Compound	Space group	Theory	Result
BiCdO3	R3	DFT-r2SCAN	average Bader volume per Bi atom 15.7 Å^3; average Bader volume per Cd atom 15.1 Å^3; average Bader volume per O atom 13.7 Å^3
vanadium rhodium germanide (VRhGe)	Pnma	DFT-r2SCAN	average Bader volume per V atom 10.9 Å^3; average Bader volume per Rh atom 17.7 Å^3; average Bader volume per Ge atom 15.2 Å^3
intermetallic Ca4Cd3In	I4/mmm	DFT-r2SCAN	average Bader volume per Ca atom 15.8 Å^3; average Bader volume per Cd atom 38.9 Å^3; average Bader volume per In atom 43.3 Å^3
intermetallic ZrTaRu2	Fm-3m	DFT-r2SCAN	average Bader volume per Zr atom 12.2 Å^3; average Bader volume per Ta atom 14.6 Å^3; average Bader volume per Ru atom 19.4 Å^3
sodium hydroxide (NaOH)	Pbcm	DFT-r2SCAN	average Bader volume per Na atom 8.1 Å^3; average Bader volume per O atom 17.7 Å^3; average Bader volume per H atom 2.6 Å^3
osmium disilicide (OsSi2)	C2/m	DFT-r2SCAN	average Bader volume per Os atom 19.2 Å^3; average Bader volume per Si atom 11.6 Å^3
C10H8N8	P-1	r2SCAN+rVV10	average Bader volume per C atom 8.5 Å^3; average Bader volume per H atom 5.1 Å^3; average Bader volume per N atom 14.2 Å^3
KMn4(PO4)3	Pnma	r2SCAN+U	average Bader volume per K atom 19.7 Å^3; average Bader volume per Mn atom 10.9 Å^3; average Bader volume per P atom 2.8 Å^3; average Bader volume per O atom 15.5 Å^3
Ba2LaSbO6	Fm-3m	DFT-r2SCAN	average Bader volume per Ba atom 24.4 Å^3; average Bader volume per La atom 17.1 Å^3; average Bader volume per Sb atom 8.8 Å^3; average Bader volume per O atom 14.7 Å^3
magnesium titanium selenide (MgTi2Se4)	C2/m	DFT-r2SCAN	average Bader volume per Mg atom 6.0 Å^3; average Bader volume per Ti atom 10.4 Å^3; average Bader volume per Se atom 30.2 Å^3
CaMgAg2Al2	P-3m1	DFT-r2SCAN	average Bader volume per Ca atom 15.4 Å^3; average Bader volume per Mg atom 6.2 Å^3; average Bader volume per Ag atom 33.1 Å^3; average Bader volume per Al atom 18.9 Å^3
iron zirconium bromide (FeZrBr6)	C2/c	r2SCAN+U+rVV10	average Bader volume per Fe atom 11.8 Å^3; average Bader volume per Zr atom 12.6 Å^3; average Bader volume per Br atom 35.0 Å^3
lanthanum gallium antimonide (La3GaSb)	P2_1/m	r2SCAN+rVV10	average Bader volume per La atom 29.9 Å^3; average Bader volume per Ga atom 28.4 Å^3; average Bader volume per Sb atom 41.2 Å^3
C12H11Br2NO2	P-1	r2SCAN+rVV10	average Bader volume per C atom 8.8 Å^3; average Bader volume per H atom 6.2 Å^3; average Bader volume per O atom 16.6 Å^3; average Bader volume per N atom 12.8 Å^3; average Bader volume per Br atom 34.2 Å^3
intermetallic Cu6AuAl2	P-1	DFT-r2SCAN	average Bader volume per Cu atom 13.1 Å^3; average Bader volume per Au atom 21.9 Å^3; average Bader volume per Al atom 7.2 Å^3
intermetallic Ti6Pd5Sn	Cmmm	DFT-r2SCAN	average Bader volume per Ti atom 11.2 Å^3; average Bader volume per Pd atom 20.6 Å^3; average Bader volume per Sn atom 22.3 Å^3
intermetallic Au5Zn6	Immm	DFT-r2SCAN	average Bader volume per Au atom 20.6 Å^3; average Bader volume per Zn atom 12.6 Å^3
InVBr2F	P4/mmm	r2SCAN+U	average Bader volume per In atom 28.2 Å^3; average Bader volume per V atom 11.8 Å^3; average Bader volume per Br atom 31.9 Å^3; average Bader volume per F atom 15.2 Å^3
potassium sodium tin chloride (K2NaSnCl5)	Cmc2_1	r2SCAN+rVV10	average Bader volume per K atom 21.9 Å^3; average Bader volume per Na atom 9.6 Å^3; average Bader volume per Sn atom 25.5 Å^3; average Bader volume per Cl atom 35.1 Å^3
Sr2Ag	I4/mcm	DFT-r2SCAN	average Bader volume per Sr atom 31.7 Å^3; average Bader volume per Ag atom 51.2 Å^3
intermetallic Fe4NiPd15	P4/mmm	DFT-r2SCAN	average Bader volume per Fe atom 10.7 Å^3; average Bader volume per Ni atom 11.4 Å^3; average Bader volume per Pd atom 15.5 Å^3
Rb2PdI2Cl4	I4/mmm	r2SCAN+rVV10	average Bader volume per Rb atom 29.5 Å^3; average Bader volume per Pd atom 15.1 Å^3; average Bader volume per I atom 39.7 Å^3; average Bader volume per Cl atom 30.2 Å^3
intermetallic CdBi2	C2/m	r2SCAN+rVV10	average Bader volume per Cd atom 23.8 Å^3; average Bader volume per Bi atom 32.8 Å^3
C18H8BrCl2F3N4	P-1	r2SCAN+rVV10	average Bader volume per C atom 9.6 Å^3; average Bader volume per H atom 6.0 Å^3; average Bader volume per N atom 15.9 Å^3; average Bader volume per Br atom 35.8 Å^3; average Bader volume per Cl atom 30.1 Å^3; average Bader volume per F atom 15.6 Å^3
intermetallic LaNb2Ni9	R-3m	DFT-r2SCAN	average Bader volume per La atom 18.3 Å^3; average Bader volume per Nb atom 14.4 Å^3; average Bader volume per Ni atom 12.4 Å^3
C12H36Cl2MoP4	I-42m	r2SCAN+rVV10	average Bader volume per Mo atom 15.8 Å^3; average Bader volume per C atom 12.3 Å^3; average Bader volume per P atom 11.4 Å^3; average Bader volume per H atom 6.6 Å^3; average Bader volume per Cl atom 33.5 Å^3
chromium cobalt phosphide (CrCoP2)	Pmc2_1	DFT-r2SCAN	average Bader volume per Cr atom 9.2 Å^3; average Bader volume per Co atom 9.8 Å^3; average Bader volume per P atom 14.5 Å^3
sodium calcium cerium fluoride (Na2CaCeF8)	I-4m2	DFT-r2SCAN	average Bader volume per Na atom 8.0 Å^3; average Bader volume per Ca atom 11.3 Å^3; average Bader volume per Ce atom 14.8 Å^3; average Bader volume per F atom 14.8 Å^3
ordered W0.75Mo0.25TeSe	P3m1	r2SCAN+rVV10	average Bader volume per W atom 15.8 Å^3; average Bader volume per Mo atom 14.4 Å^3; average Bader volume per Te atom 28.5 Å^3; average Bader volume per Se atom 25.2 Å^3
intermetallic Mg3AgGa12	P4/mmm	DFT-r2SCAN	average Bader volume per Mg atom 6.3 Å^3; average Bader volume per Ag atom 18.4 Å^3; average Bader volume per Ga atom 20.6 Å^3
intermetallic Ca5MgAg4	P4/mmm	DFT-r2SCAN	average Bader volume per Ca atom 15.7 Å^3; average Bader volume per Mg atom 40.5 Å^3; average Bader volume per Ag atom 35.8 Å^3
V2Al5	P4/mbm	DFT-r2SCAN	average Bader volume per V atom 13.5 Å^3; average Bader volume per Al atom 17.0 Å^3